With r2SCAN, we obtain for Ir$_\text{Zn}$ in rhombohedral ZnInGaO$_4$ (R3m, #160) (ordered structure, +3 charge state) an Ir off-site displacement Δr of 0.17 Å.